| Formula | System | Functional | r(Si–Sb_leaving) [Å] | Silicon–fluorine distance in the new bond [Å] | Entering group–reaction centre–leaving group bond angle [deg] |
|---|---|---|---|---|---|
| the second intermediate in the aqueous cleavage of the Si-Sb bond of SiH2(OH)-SbH2 (a cluster model of antimony-doped silicon) by HF2⁻ with NH4⁺ | 3 further explicit waters, etchant at 1 mol/L, its parts already together, associative path; at this point: with the bond broken and a new group on the center | B3LYP-D4/C-PCM | 3.943 | 1.629 | 168 |